Calculated properties

Within r2SCAN, an O atom (bonded to 1 In, 1 Ga and 1 Zn; 3.35 Å from the defect) at an O vacancy holding one H (charge +1; as H on metal; the missing O was bonded to 2 In, 1 Ga and 1 Zn; nearest metals Ga at 1.8 Å, In at 2.2 Å, In at 2.6 Å, Zn at 3.6 Å and Zn at 3.7 Å) in low-density amorphous InGaZnO4 (5.53 g/cm³) (remark: not checked against measurements; a learned potential made the glass; includes a lasting rearrangement of the glass; without the cell's charged background, about 0.2 eV higher per unit of positive charge; with the core hole its sign may differ) is found to have an initial-state chemical shift of the O 1s binding energy from its mean in the defect-free film of -0.06 eV and an O 1s BE shift (initial state only, same atom, defective minus pristine) of 0.19 eV.

Within r2SCAN, an O atom (bonded to 2 In and 2 Zn; 3.49 Å from the defect) at interstitial H (charge -1; as a hydroxyl; nearest metals Zn at 2.2 Å, Zn at 2.3 Å, In at 2.5 Å, In at 2.6 Å and In at 2.6 Å) in non-crystalline In-Zn oxide of metal composition In:Zn = 1:3 (remark: not checked against measurements; a learned potential made the glass; it may ionize in a larger cell; metals trap two of the electrons, and in HSE06 such forms are almost never as stable as charge +1; includes a lasting rearrangement of the glass; without the cell's charged background, about 0.2 eV higher per unit of positive charge; with the core hole its sign may differ) is found to have an initial-state chemical shift of the O 1s binding energy from its mean in the defect-free film of 0.28 eV and an O 1s BE shift (initial state only, same atom, defective minus pristine) of -0.17 eV.

Within r2SCAN, an O atom (bonded to 3 Ga; 2.88 Å from the defect) at an O vacancy holding one H (charge +1; as H on metal; the missing O was bonded to 2 Ga and 1 Zn; nearest metals Ga at 1.8 Å, Zn at 2.2 Å, Ga at 2.8 Å, Ga at 3.1 Å and Ga at 3.3 Å) in non-crystalline Ga-Zn oxide of metal composition Ga:Zn = 2:1 (remark: not checked against measurements; a learned potential made the glass; without the cell's charged background, about 0.2 eV higher per unit of positive charge; with the core hole its sign may differ) is found to have an initial-state chemical shift of the O 1s binding energy from its mean in the defect-free film of 0.68 eV and an O 1s BE shift (initial state only, same atom, defective minus pristine) of -0.05 eV.

An O atom (neighbours Zn at 1.96 Å (which has 4 O), Zn at 1.97 Å (4 O), Zn at 2.01 Å (4 O), In at 2.22 Å (6 O)) in amorphous indium gallium zinc oxide with an atomic ratio of In:Ga:Zn = 1:1:4 (defect-free, quenched sample 1) was studied in r2SCAN (remark: not checked against measurements; a learned potential made the glass), where its initial-state chemical shift of the O 1s binding energy from its mean in the defect-free film equals -0.20 eV.

Within r2SCAN, an O atom (neighbours Ga at 1.83 Å (which has 4 O), In at 2.11 Å (6 O), In at 2.12 Å (5 O); 2.74 Å from the defect) at an O vacancy holding one H (charge +1; as H on metal; the missing O was bonded to 2 In and 1 Ga; nearest metals Ga at 1.7 Å, In at 2.1 Å, In at 2.8 Å, Ga at 3.1 Å and Ga at 3.2 Å) in non-crystalline In-Ga oxide of metal composition In:Ga = 1:1 (remark: not checked against measurements; a learned potential made the glass; without the cell's charged background, about 0.2 eV higher per unit of positive charge; with the core hole its sign may differ) is found to have an initial-state chemical shift of the O 1s binding energy from its mean in the defect-free film of 0.03 eV and an O 1s BE shift (initial state only, same atom, defective minus pristine) of 0.32 eV.

An O atom (neighbours Ga at 1.87 Å (which has 4 O), Zn at 1.97 Å (4 O), Zn at 2.07 Å (5 O), In at 2.36 Å (6 O)) in amorphous indium gallium zinc oxide with an atomic ratio of In:Ga:Zn = 2:2:1 (defect-free, quenched sample 7) was studied in r2SCAN (remark: not checked against measurements; a learned potential made the glass), where its initial-state chemical shift of the O 1s binding energy from its mean in the defect-free film equals 0.26 eV.

Within r2SCAN, an O atom (bonded to 1 In, 1 Ga and 2 Zn; 3.70 Å from the defect) at interstitial H (charge -1; as a hydroxyl; nearest metals Zn at 2.5 Å, In at 2.7 Å, Ga at 2.8 Å, In at 2.8 Å and In at 3.0 Å) in amorphous indium gallium zinc oxide with an atomic ratio of In:Ga:Zn = 1:3:2 (remark: not checked against measurements; a learned potential made the glass; metals trap two of the electrons, and in HSE06 such forms are almost never as stable as charge +1; includes a lasting rearrangement of the glass; without the cell's charged background, about 0.2 eV higher per unit of positive charge; with the core hole its sign may differ) is found to have an initial-state chemical shift of the O 1s binding energy from its mean in the defect-free film of 0.23 eV and an O 1s BE shift (initial state only, same atom, defective minus pristine) of 0.16 eV.

Within r2SCAN, an O atom (bonded to 1 In and 2 Ga; 2.86 Å from the defect) at an O vacancy holding two H (charge +2; as one H on metal and a hydroxyl; the missing O was bonded to 2 In, 1 Ga and 1 Zn; nearest metals Ga at 1.8 Å, In at 2.2 Å, Zn at 2.5 Å, In at 2.5 Å and In at 3.6 Å) in amorphous indium gallium zinc oxide with an atomic ratio of In:Ga:Zn = 2:3:1 (remark: not checked against measurements; a learned potential made the glass; without the cell's charged background, about 0.2 eV higher per unit of positive charge; with the core hole its sign may differ) is found to have an initial-state chemical shift of the O 1s binding energy from its mean in the defect-free film of 0.00 eV and an O 1s BE shift (initial state only, same atom, defective minus pristine) of 0.04 eV.

Within r2SCAN, an O atom (bonded to 1 In and 3 Zn; 3.29 Å from the defect) at an O vacancy holding two H (charge +2; as one H on metal and a hydroxyl; the missing O was bonded to 1 In and 3 Zn; nearest metals Zn at 1.8 Å, In at 2.0 Å, Zn at 2.4 Å, Zn at 2.4 Å and In at 3.6 Å) in amorphous indium gallium zinc oxide with an atomic ratio of In:Ga:Zn = 5:1:6 (remark: not checked against measurements; a learned potential made the glass; includes a lasting rearrangement of the glass; without the cell's charged background, about 0.2 eV higher per unit of positive charge; with the core hole its sign may differ) is found to have an initial-state chemical shift of the O 1s binding energy from its mean in the defect-free film of 0.19 eV and an O 1s BE shift (initial state only, same atom, defective minus pristine) of -0.23 eV.

An O atom (bonded to 4 In; 3.07 Å from the defect) at interstitial H (charge -1; as H on metal; nearest metals Zn at 1.5 Å, Ga at 2.1 Å, In at 2.6 Å, In at 3.2 Å and Ga at 3.5 Å) in amorphous indium gallium zinc oxide with an atomic ratio of In:Ga:Zn = 2:1:1 was studied in r2SCAN (remark: not checked against measurements; a learned potential made the glass; usually not the lowest form at this charge; without the cell's charged background, about 0.2 eV higher per unit of positive charge; with the core hole its sign may differ), where its initial-state chemical shift of the O 1s binding energy from its mean in the defect-free film equals 0.36 eV and its O 1s BE shift (initial state only, same atom, defective minus pristine) equals 0.02 eV.

Within r2SCAN, an O atom (bonded to 4 Ga; 3.64 Å from the defect) at interstitial H (charge -1; as a hydroxyl; nearest metals Ga at 2.4 Å, Ga at 2.4 Å, Ga at 2.8 Å, Ga at 3.2 Å and Ga at 3.4 Å) in Ga2O3 in the amorphous phase (remark: not checked against measurements; a learned potential made the glass; metals trap two of the electrons, and in HSE06 such forms are almost never as stable as charge +1; includes a lasting rearrangement of the glass; without the cell's charged background, about 0.2 eV higher per unit of positive charge; with the core hole its sign may differ) is found to have an initial-state chemical shift of the O 1s binding energy from its mean in the defect-free film of -0.20 eV and an O 1s BE shift (initial state only, same atom, defective minus pristine) of -0.86 eV.

An O atom (bonded to 3 In; 3.14 Å from the defect) at interstitial H (charge +1; as a hydroxyl; nearest metals In at 2.6 Å, Zn at 2.6 Å, In at 2.7 Å, In at 3.1 Å and In at 3.2 Å) in non-crystalline In-Zn oxide of metal composition In:Zn = 2:1 was studied in r2SCAN (remark: not checked against measurements; a learned potential made the glass; includes a lasting rearrangement of the glass; without the cell's charged background, about 0.2 eV higher per unit of positive charge; with the core hole its sign may differ), where its initial-state chemical shift of the O 1s binding energy from its mean in the defect-free film equals -0.22 eV and its O 1s BE shift (initial state only, same atom, defective minus pristine) equals 0.18 eV.

Within r2SCAN, an O atom (bonded to 2 In and 2 Zn; 2.72 Å from the defect) at interstitial H (charge -1; as H on metal; nearest metals In at 1.8 Å, In at 2.0 Å, In at 2.8 Å, In at 3.0 Å and In at 3.4 Å) in amorphous In-Ga-Zn oxide (In:Ga:Zn = 3:1:2) (remark: not checked against measurements; a learned potential made the glass; usually not the lowest form at this charge; includes a lasting rearrangement of the glass; without the cell's charged background, about 0.2 eV higher per unit of positive charge; with the core hole its sign may differ) is found to have an initial-state chemical shift of the O 1s binding energy from its mean in the defect-free film of -0.34 eV and an O 1s BE shift (initial state only, same atom, defective minus pristine) of -0.28 eV.

Within r2SCAN, an O atom (bonded to 3 In and 1 Zn; 3.64 Å from the defect) at interstitial H (charge -1; as a hydroxyl; nearest metals In at 2.6 Å, Ga at 2.7 Å, In at 2.7 Å, In at 3.1 Å and Zn at 3.2 Å) in amorphous indium gallium zinc oxide with an atomic ratio of In:Ga:Zn = 10:1:1 (remark: not checked against measurements; a learned potential made the glass; metals trap two of the electrons, and in HSE06 such forms are almost never as stable as charge +1; includes a lasting rearrangement of the glass; without the cell's charged background, about 0.2 eV higher per unit of positive charge; with the core hole its sign may differ) is found to have an initial-state chemical shift of the O 1s binding energy from its mean in the defect-free film of 0.39 eV and an O 1s BE shift (initial state only, same atom, defective minus pristine) of 0.04 eV.

An O atom (bonded to 3 In and 1 Zn; 2.70 Å from the defect) at an O vacancy holding one H (charge +1; as H on metal; the missing O was bonded to 2 In and 2 Zn; nearest metals Zn at 1.7 Å, In at 2.5 Å, In at 2.7 Å, Zn at 2.8 Å and Ga at 3.1 Å) in amorphous In-Ga-Zn oxide (In:Ga:Zn = 5:1:3) was studied in r2SCAN (remark: not checked against measurements; a learned potential made the glass; includes a lasting rearrangement of the glass; without the cell's charged background, about 0.2 eV higher per unit of positive charge; with the core hole its sign may differ), where its initial-state chemical shift of the O 1s binding energy from its mean in the defect-free film equals 0.61 eV and its O 1s BE shift (initial state only, same atom, defective minus pristine) equals 0.13 eV.

An O atom (bonded to 2 Ga and 1 Zn; 3.84 Å from the defect) at an O vacancy holding two H (charge +2; as one H on metal and a hydroxyl; the missing O was bonded to 2 In and 2 Ga; nearest metals Ga at 1.8 Å, Ga at 2.2 Å, In at 2.4 Å, In at 2.5 Å and Zn at 3.5 Å) in amorphous indium gallium zinc oxide with an atomic ratio of In:Ga:Zn = 4:2:3 was studied in r2SCAN (remark: not checked against measurements; a learned potential made the glass; without the cell's charged background, about 0.2 eV higher per unit of positive charge; with the core hole its sign may differ), where its initial-state chemical shift of the O 1s binding energy from its mean in the defect-free film equals -0.06 eV and its O 1s BE shift (initial state only, same atom, defective minus pristine) equals 0.06 eV.

Within r2SCAN, an O atom (bonded to 1 In and 3 Zn; 3.88 Å from the defect) at interstitial H (charge +1; as a hydroxyl; nearest metals Zn at 2.4 Å, Zn at 2.4 Å, Zn at 2.6 Å, Zn at 2.7 Å and Zn at 2.7 Å) in amorphous In-Zn oxide (In:Zn = 1:5) (remark: not checked against measurements; a learned potential made the glass; without the cell's charged background, about 0.2 eV higher per unit of positive charge; with the core hole its sign may differ) is found to have an initial-state chemical shift of the O 1s binding energy from its mean in the defect-free film of 0.40 eV and an O 1s BE shift (initial state only, same atom, defective minus pristine) of 0.11 eV.

Within r2SCAN, an O atom (bonded to 4 In; 3.18 Å from the defect) at an O vacancy (charge +2; the missing O was bonded to 4 In; nearest metals In at 2.1 Å, In at 2.2 Å, In at 2.9 Å, In at 3.0 Å and In at 3.9 Å) in amorphous In2O3 (remark: not checked against measurements; a learned potential made the glass; without the cell's charged background, about 0.2 eV higher per unit of positive charge; with the core hole its sign may differ) is found to have an initial-state chemical shift of the O 1s binding energy from its mean in the defect-free film of 0.22 eV and an O 1s BE shift (initial state only, same atom, defective minus pristine) of -0.02 eV.

An O atom (bonded to 1 In, 1 Ga and 1 Zn; 2.93 Å from the defect) at an O vacancy holding one H (charge +1; as H on metal; the missing O was bonded to 2 Ga and 2 Zn; nearest metals Ga at 1.9 Å, Zn at 2.1 Å, Zn at 2.5 Å, Ga at 3.0 Å and Zn at 3.1 Å) in amorphous In-Ga-Zn oxide (In:Ga:Zn = 1:3:6) was studied in r2SCAN (remark: not checked against measurements; a learned potential made the glass; without the cell's charged background, about 0.2 eV higher per unit of positive charge; with the core hole its sign may differ), where its initial-state chemical shift of the O 1s binding energy from its mean in the defect-free film equals -0.35 eV and its O 1s BE shift (initial state only, same atom, defective minus pristine) equals -0.14 eV.

An O atom (bonded to 3 Ga; 3.75 Å from the defect) at interstitial H (charge +1; as a hydroxyl; nearest metals Ga at 2.5 Å, Zn at 2.6 Å, Ga at 2.8 Å, Ga at 3.4 Å and Zn at 3.5 Å) in non-crystalline Ga-Zn oxide of metal composition Ga:Zn = 5:1 was studied in r2SCAN (remark: not checked against measurements; a learned potential made the glass; includes a lasting rearrangement of the glass; without the cell's charged background, about 0.2 eV higher per unit of positive charge; with the core hole its sign may differ), where its initial-state chemical shift of the O 1s binding energy from its mean in the defect-free film equals -0.02 eV and its O 1s BE shift (initial state only, same atom, defective minus pristine) equals 0.05 eV.

Within r2SCAN, an O atom (bonded to 3 In; 2.18 Å from the defect) at an O vacancy (charge 0; the missing O was bonded to 2 In and 1 Zn; nearest metals In at 2.0 Å, Zn at 2.1 Å, In at 2.6 Å, In at 2.7 Å and Ga at 3.4 Å) in amorphous indium gallium zinc oxide with an atomic ratio of In:Ga:Zn = 3:1:1 (remark: not checked against measurements; a learned potential made the glass; it may ionize in a larger cell; with the core hole its sign may differ) is found to have an initial-state chemical shift of the O 1s binding energy from its mean in the defect-free film of -0.20 eV and an O 1s BE shift (initial state only, same atom, defective minus pristine) of 0.18 eV.

Within r2SCAN, an O atom (of a hydroxyl; neighbours In at 2.08 Å (which has 6 O), In at 2.17 Å (6 O), In at 2.18 Å (6 O); H at 1.058 Å; 1.06 Å from the defect) at interstitial H (charge -1; as a hydroxyl; nearest metals Ga at 2.5 Å, Ga at 2.5 Å, In at 2.5 Å, In at 2.6 Å and In at 2.7 Å) in non-crystalline In-Ga oxide of metal composition In:Ga = 3:1 (remark: not checked against measurements; a learned potential made the glass; metals trap two of the electrons, and in HSE06 such forms are almost never as stable as charge +1; without the cell's charged background, about 0.2 eV higher per unit of positive charge; with the core hole its sign may differ) is found to have an initial-state chemical shift of the O 1s binding energy from its mean in the defect-free film of 0.35 eV and an O 1s BE shift (initial state only, same atom, defective minus pristine) of 0.36 eV.

An O atom (neighbours Zn at 1.90 Å (which has 4 O), Zn at 1.92 Å (4 O), Zn at 1.97 Å (4 O), Zn at 2.05 Å (4 O)) in amorphous indium gallium zinc oxide with an atomic ratio of In:Ga:Zn = 1:1:2 (defect-free, quenched sample 5) was studied in r2SCAN (remark: not checked against measurements; a learned potential made the glass), where its initial-state chemical shift of the O 1s binding energy from its mean in the defect-free film equals 0.05 eV.

An O atom (bonded to 1 In, 1 Ga and 2 Zn; 3.14 Å from the defect) at an O vacancy holding one H (charge -1; as H on metal; the missing O was bonded to 1 In, 2 Ga and 1 Zn; nearest metals Zn at 1.8 Å, In at 2.2 Å, Ga at 2.4 Å, Ga at 3.1 Å and Zn at 3.4 Å) in amorphous indium gallium zinc oxide with an atomic ratio of In:Ga:Zn = 1:2:1 was studied in r2SCAN (remark: not checked against measurements; a learned potential made the glass; it may ionize in a larger cell; metals trap two of the electrons, and in HSE06 such forms are almost never as stable as charge +1; without the cell's charged background, about 0.2 eV higher per unit of positive charge; with the core hole its sign may differ), where its initial-state chemical shift of the O 1s binding energy from its mean in the defect-free film equals -0.28 eV and its O 1s BE shift (initial state only, same atom, defective minus pristine) equals 0.00 eV.

An O atom (bonded to 3 Ga; 3.38 Å from the defect) at an O vacancy holding one H (charge +1; as H on metal; the missing O was bonded to 1 In and 3 Ga; nearest metals Ga at 2.1 Å, Ga at 2.1 Å, In at 2.2 Å, Ga at 2.4 Å and Ga at 3.2 Å) in non-crystalline In-Ga oxide of metal composition In:Ga = 1:2 was studied in r2SCAN (remark: not checked against measurements; a learned potential made the glass; without the cell's charged background, about 0.2 eV higher per unit of positive charge; with the core hole its sign may differ), where its initial-state chemical shift of the O 1s binding energy from its mean in the defect-free film equals 0.45 eV and its O 1s BE shift (initial state only, same atom, defective minus pristine) equals -0.17 eV.

An O atom (bonded to 1 In and 3 Zn; 3.51 Å from the defect) at interstitial H (charge -1; as a hydroxyl; nearest metals Zn at 2.3 Å, In at 2.5 Å, In at 2.6 Å, In at 2.8 Å and In at 2.8 Å) in non-crystalline In-Zn oxide of metal composition In:Zn = 1:1 was studied in r2SCAN (remark: not checked against measurements; a learned potential made the glass; metals trap two of the electrons, and in HSE06 such forms are almost never as stable as charge +1; includes a lasting rearrangement of the glass; without the cell's charged background, about 0.2 eV higher per unit of positive charge; with the core hole its sign may differ), where its initial-state chemical shift of the O 1s binding energy from its mean in the defect-free film equals 0.18 eV and its O 1s BE shift (initial state only, same atom, defective minus pristine) equals 0.08 eV.

Within r2SCAN, an O atom (neighbours Ga at 1.89 Å (which has 4 O), In at 2.10 Å (5 O), In at 2.13 Å (4 O); 2.52 Å from the defect) at interstitial H (charge -1; as H on metal; nearest metals Zn at 1.8 Å, In at 1.9 Å, Ga at 2.9 Å, Zn at 3.1 Å and In at 3.1 Å) in amorphous In-Ga-Zn oxide (In:Ga:Zn = 3:2:1) (remark: not checked against measurements; a learned potential made the glass; usually not the lowest form at this charge; without the cell's charged background, about 0.2 eV higher per unit of positive charge; with the core hole its sign may differ) is found to have an initial-state chemical shift of the O 1s binding energy from its mean in the defect-free film of -0.15 eV and an O 1s BE shift (initial state only, same atom, defective minus pristine) of -0.61 eV.